Calculated properties

## NiCo4Ge2 (R-3m), -0.75% biaxial strain in the (0001) plane
PBEsol+DMFT results
largest screened d-shell local moment in the paramagnetic phase: 0.310 μB
largest instantaneous d-shell magnetic moment: 1.419 μB
QP mass enhancement: 1.658

## Fe<sub>2</sub>Pd<sub>8</sub>Ga (C2/m, No. 12)
PBEsol+DMFT results
largest screened d-shell local moment in the paramagnetic phase: 2.941 μB
largest instantaneous d-shell magnetic moment: 3.054 μB

## Pt2NiAgCo8 (P2/m), -1% uniaxial strain along [010]
PBEsol+DMFT results
largest screened d-shell local moment in the paramagnetic phase: 1.189 μB
largest instantaneous d-shell magnetic moment: 1.740 μB
QP mass enhancement: 2.813

## NiCr<sub>2</sub>SnO<sub>6</sub> (R3, No. 146)
PBEsol+DMFT results
largest screened d-shell local moment in the paramagnetic phase: 2.932 μB
largest instantaneous d-shell magnetic moment: 3.065 μB

## TiPtTe4 (P-3m1)
PBEsol+DMFT results
largest screened d-shell local moment in the paramagnetic phase: 0.210 μB
largest instantaneous d-shell magnetic moment: 1.551 μB
QP mass enhancement: 1.183

## Mn<sub>4</sub>IrRhSi<sub>2</sub> (P-4m2, No. 115)
PBEsol+DMFT results
largest screened d-shell local moment in the paramagnetic phase: 3.002 μB
largest instantaneous d-shell magnetic moment: 3.271 μB

## Pd<sub>5</sub>AuIn<sub>4</sub> (P4/mmm, No. 123), +1% (100) biaxial strain
PBEsol+DMFT results
largest screened d-shell local moment in the paramagnetic phase: 0.012 μB
largest instantaneous d-shell magnetic moment: 0.632 μB
QP mass enhancement: 1.005

## MnFe4Ni3 (C2)
PBEsol+DMFT results
largest screened d-shell local moment in the paramagnetic phase: 3.169 μB
largest instantaneous d-shell magnetic moment: 3.438 μB